Q: What does rev-vdW-DF2 give for the reaction Hf(N(CH3)2)(NH3)(Cp)* → Hf(N(CH3)2)(Cp)* + NH3* on Hf/N-terminated HfN(100)?
A: The breaking Hf-N bond distance at the TS is 2.46 Å, the ν‡ (magnitude of the imaginary frequency, fixed slab) is 83 cm⁻¹, the net adsorbate charge at the transition state from Bader analysis is -0.12 e and the change in forward activation energy on including zero-point energy is 0.01 eV.